Y5AlS4 (space group I4/m)
functional: r2SCAN
formation energy from the elements: -1.9 eV atom⁻¹

Ca3ZnAl4O10 (space group Pca21)
functional: r2SCAN
formation energy from the elements: -3.1 eV atom⁻¹

HfLa4N5 (space group I4, No. 79)
functional: r2SCAN
formation energy from the elements: -1.6 eV atom⁻¹

AuPd15Ti4 (space group P4/mmm, No. 123)
functional: r2SCAN
formation energy from the elements: -0.6 eV atom⁻¹

Bi2PdNiSr (space group P21/m, No. 11)
functional: r²SCAN+rVV10
formation energy from the elements: -0.5 eV atom⁻¹

GaBeCuSe3 (space group Cm, No. 8)
functional: r²SCAN+rVV10
formation energy from the elements: -0.7 eV atom⁻¹

CuAu-ordered CGSe
functional: HSE06
formation energy from the elements: -0.6 eV atom⁻¹
expt.: CuGaSe2 (I-42d): formation enthalpy -316.6 kJ/mol

ErAl3Ge3 (space group R-3)
functional: HSE06
formation energy from the elements: -0.3 eV atom⁻¹

SnAg2BaS4 (space group I222, No. 23)
functional: r2SCAN
formation energy from the elements: -0.9 eV atom⁻¹

Hf6C5 (space group C2/m, No. 12)
functional: r2SCAN
formation energy from the elements: -1.0 eV atom⁻¹

Mn3Al2B2 (space group Cmmm)
functional: revTPSS
formation energy from the elements: -0.4 eV atom⁻¹

Pd4SrSb2 (space group P42/mnm, No. 136)
functional: r2SCAN
formation energy from the elements: -0.7 eV atom⁻¹

γ-calcium orthosilicate (space group Pnma, No. 62)
functional: HSE06
formation energy from the elements: -3.2 eV atom⁻¹
expt.: formation enthalpy -2328.4 kJ/mol (olivine, 298 K)

YSc2Rh (space group Pnma)
functional: PBEsol
formation energy from the elements: -0.5 eV atom⁻¹

AuV2Ta2C3 (space group P63/mmc, No. 194)
functional: r2SCAN
formation energy from the elements: -0.6 eV atom⁻¹

Al4Ba7Ge9 (space group Fmm2, No. 42)
functional: r2SCAN
formation energy from the elements: -0.6 eV atom⁻¹

NbAgS2 (space group P63mc, No. 186)
functional: r²SCAN+rVV10
formation energy from the elements: -0.9 eV atom⁻¹

NaMn5Br12 (space group C2/m)
functional: r²SCAN+U+rVV10
formation energy from the elements: -1.2 eV atom⁻¹

Be3ZnSe4 (space group I-42m, No. 121)
functional: r2SCAN
formation energy from the elements: -0.9 eV atom⁻¹

sudovikovite (platinum(IV) selenide)
functional: r²SCAN+D4
formation energy from the elements: -0.5 eV atom⁻¹

Ga2Fe4Mn2C (space group P4/mmm, No. 123)
functional: r2SCAN
formation energy from the elements: -0.1 eV atom⁻¹

Ga2Ag7Mg3 (space group I4/mmm, No. 139)
functional: r2SCAN
formation energy from the elements: -0.1 eV atom⁻¹

WMn3O6 (space group R-3, No. 148)
functional: r²SCAN+U
formation energy from the elements: -2.1 eV atom⁻¹

BeZnO2 (space group I-42d, No. 122)
functional: HSEsol
formation energy from the elements: -2.2 eV atom⁻¹